DFT results

Calculations on the point defect V_B (q = 0) in hexagonal AlBBaF2O3 (P6_3/m, #176) (simulation box of 48 atoms) with r2SCAN+rVV10 yield a net μ_spin per cell of 3 Bohr magnetons and a maximum atom-resolved spin moment of 0.853 Bohr magnetons. Calculations on a neutral C-on-B antisite in MgB2C2 (Pnnm) (60-atom cell) with vdW-DF-cx (remark: doubtful: the moment doesn't fit the electron count, so bands are partly filled on this k-mesh) yield a net μ_spin per cell of 0.555 Bohr magnetons and a maximum atom-resolved spin moment of 0.086 Bohr magnetons. With SCAN, we obtain for the point defect Pd_Bi (site 2 of 2) in monoclinic Bi2O4Sr (C2/m, #12) (1 in every 8 substituted) a net μ_spin per cell of 1 Bohr magnetons and a maximum atom-resolved spin moment of 0.450 Bohr magnetons. Calculations on the point defect Bi_Te (site 1 of 4) in monoclinic GaIn7Se4Te4 (Pm, #6) (1 in every 8 substituted) with r2SCAN+D3(BJ) (remark: doubtful: the moment doesn't fit the electron count, so bands are partly filled on this k-mesh) yield a net μ_spin per cell of 0.556 Bohr magnetons and a maximum atom-resolved spin moment of 0.186 Bohr magnetons. Calculations on the point defect Sn_As (site 2 of 2) in tetragonal As3In4Sb (P-4m2, #115) (1 in every 12 substituted) with r2SCAN+D3(BJ) (remark: doubtful) yield a net μ_spin per cell of 0.455 Bohr magnetons and a maximum atom-resolved spin moment of 0.082 Bohr magnetons. Calculations on the point defect V_Sc (q = 0) (site 2 of 2) in monoclinic Ga2In3N8Sc3 (P2/m, #10) (simulation box of 32 atoms) with r2SCAN (remark: doubtful: the moment doesn't fit the electron count, so bands are partly filled on this k-mesh) yield a net μ_spin per cell of 2.827 Bohr magnetons and a maximum atom-resolved spin moment of 0.258 Bohr magnetons. Calculations on Ag substituting for Ca in Ca2Ta2O7 (Fd-3m) (1 in 8) with vdW-DF2 yield a net μ_spin per cell of 0.999 Bohr magnetons and a maximum atom-resolved spin moment of 0.431 Bohr magnetons. Calculations on the point defect V_Ge (q = 0) in natisite-type GeNa2O5Ti (simulation box of 36 atoms) with LDA yield a net μ_spin per cell of 4 Bohr magnetons and a maximum atom-resolved spin moment of 0.549 Bohr magnetons. Calculations on the point defect V_Ga (q = 0) (site 1 of 4) in monoclinic Al5CdGa5O16 (Cm, #8) (simulation box of 27 atoms) with r2SCAN yield a net μ_spin per cell of 3 Bohr magnetons and a maximum atom-resolved spin moment of 0.590 Bohr magnetons. With PBEsol+SOC, we obtain for the point defect V_O (q = 0) (site 1 of 3) in monoclinic CaFeO5Ta (C2/c, #15) (simulation box of 32 atoms) (remark: doubtful) a net μ_spin per cell of 0.105 Bohr magnetons, a maximum atom-resolved spin moment of 3.651 Bohr magnetons and a max. abs. orbital moment on a single atom of 0.114 Bohr magnetons. With sX-LDA, we obtain for Ag substituting for Cu in Cu2InFeSe4 (I-42m) (1 in 8) a net μ_spin per cell of 20 Bohr magnetons and a maximum atom-resolved spin moment of 4.361 Bohr magnetons. Calculations on a neutral Sr vacancy in SrCaNI (R3m) (28-atom cell) with r2SCAN+rVV10 yield a net μ_spin per cell of 2 Bohr magnetons and a maximum atom-resolved spin moment of 0.579 Bohr magnetons. With r2SCAN+D4, we obtain for the point defect Te_Cl in tetragonal AgCl6Cs2In (I4/mmm, #139) (1 in every 18 substituted) a net μ_spin per cell of 1 Bohr magnetons and a maximum atom-resolved spin moment of 0.536 Bohr magnetons. Calculations on Ir substituting for Mg in Mg2Si (Fm-3m) (1 in 32) with r2SCAN+SOC (remark: doubtful: the moment doesn't fit the electron count, so bands are partly filled on this k-mesh) yield a net μ_spin per cell of 1.777 Bohr magnetons, a maximum atom-resolved spin moment of 0.572 Bohr magnetons and a max. abs. orbital moment on a single atom of 0.219 Bohr magnetons. Calculations on the point defect Na_Ca in a sheet of Br3CaTl (1 in every 6 substituted) with PBEsol yield a net μ_spin per cell of 1 Bohr magnetons and a maximum atom-resolved spin moment of 0.235 Bohr magnetons. Calculations on the point defect Au_Si in tetragonal HfO4Si (I4_1/amd, #141) (1 in every 6 substituted) with SCAN yield a net μ_spin per cell of 1 Bohr magnetons and a maximum atom-resolved spin moment of 0.325 Bohr magnetons. Calculations on Zr substituting for Ta in Zn3Ta2O8 (C2/c) (1 in 4) with r2SCAN yield a net μ_spin per cell of 1 Bohr magnetons and a maximum atom-resolved spin moment of 0.161 Bohr magnetons. Calculations on the point defect V_O (q = 0) (site 2 of 2) in rhombohedral FeLiO6Ti2 (R3, #146) (simulation box of 40 atoms) with r2SCAN (remark: not the ground state) yield a net μ_spin per cell of 18 Bohr magnetons and a maximum atom-resolved spin moment of 3.907 Bohr magnetons. Calculations on O substituting for P (next to 3 Al and 1 In) in InAl3P2As2 (Cm) (1 in 8) with SOGGA (remark: doubtful: the moment doesn't fit the electron count, so bands are partly filled on this k-mesh) yield a net μ_spin per cell of 0.832 Bohr magnetons and a maximum atom-resolved spin moment of 0.160 Bohr magnetons. With PBEsol, we obtain for the point defect V_Fe (q = 0) (site 1 of 4) in tetragonal Co3Fe13 (P4/mmm, #123) (simulation box of 32 atoms) (remark: doubtful) a net μ_spin per cell of 69.48 Bohr magnetons. With r2SCAN, we obtain for a neutral V vacancy in SrGeV2O8 (P-3) (36-atom cell) a net μ_spin per cell of 1 Bohr magnetons and a maximum atom-resolved spin moment of 0.498 Bohr magnetons. Calculations on a neutral Nb-on-Al antisite in AlNbO4 (P2/c) (48-atom cell) with SCAN yield a net μ_spin per cell of 2 Bohr magnetons and a maximum atom-resolved spin moment of 0.900 Bohr magnetons. Calculations on the point defect Ir_Si in epsilon-FeSi (P2_13, #198) (x_Ir = 25%) with r2SCAN yield a net μ_spin per cell of 8.985 Bohr magnetons and a maximum atom-resolved spin moment of 2.360 Bohr magnetons. With HSE12, we obtain for the point defect P_Se (site 3 of 4) in trigonal S2Se2SnTi (P3m1, #156) (1 in every 16 substituted) (remark: doubtful) a net μ_spin per cell of 1 Bohr magnetons and a maximum atom-resolved spin moment of 0.205 Bohr magnetons.